{"formula": "Cd2OTe", "sg": "P3m1, no. 156", "case": "at 1 GPa", "xc": "DFT (PBE)", "electronic density of states near the Fermi level (within about 0.2 eV) [states/eV per atom]": 0.253}
{"formula": "V5B2Si", "sg": "I4/mcm, no. 140", "case": "+3% uniaxial strain along [110], other dimensions held", "xc": "DFT (r2SCAN)", "average nearest-neighbour interatomic distance [angstrom]": 2.195, "smallest first-neighbour distance of vanadium [angstrom]": 2.241, "maximum first-shell V–neighbour separation r_max [angstrom]": 2.677}
{"formula": "wurtzite CdTe", "sg": "P63mc", "xc": "DFT (PBE)", "Hill shear modulus [GPa]": 13.41, "Hill-averaged Young's modulus [GPa]": 35.72, "c11 [GPa]": 54.46, "c12 [GPa]": 28.61, "c13 [GPa]": 22.49, "experiment": "CdTe (F-43m): shear modulus 14.2 GPa; CdTe (zincblende, F-43m): Young's modulus 37 GPa"}
{"formula": "ordered Sc0.25Al0.75N", "sg": "Cm, no. 8", "case": "-1% biaxial strain in the (100) plane", "xc": "DFT (r2SCAN)", "cell parameter a [angstrom]": 21.10, "lattice parameter b [angstrom]": 3.171, "unit cell dimension c [angstrom]": 5.552, "ρ_calc [g/cm^3]": 3.368, "average nearest-neighbour interatomic distance [angstrom]": 1.900, "smallest first-neighbour distance of nitrogen [angstrom]": 1.832}
{"formula": "Al4Se3S", "sg": "P3m1", "xc": "PBE+D3(BJ)", "theoretical smallest direct gap [eV]": 2.217}
{"formula": "Cu2GaScO4", "sg": "P-3m1, no. 164", "xc": "DFT (PBEsol)", "theoretical band-gap energy [eV]": 1.05}
{"formula": "monoclinic cobalt monogermanide", "case": "-2.4% biaxial strain in the (001) plane", "xc": "DFT (PBEsol)", "maximum first-shell Ge–neighbour separation r_max [angstrom]": 2.483, "out-of-plane strain ε⊥ for the (001) orientation [%]": 1.756}
{"formula": "MgSnN2 (magnesium tin nitride)", "sg": "R3m, no. 160", "case": "on the lattice of MgGeN2", "xc": "DFT (PBEsol)", "remark": "without LO-TO splitting", "highest phonon wavenumber at q = 0 (without LO–TO splitting) [cm-1]": 767}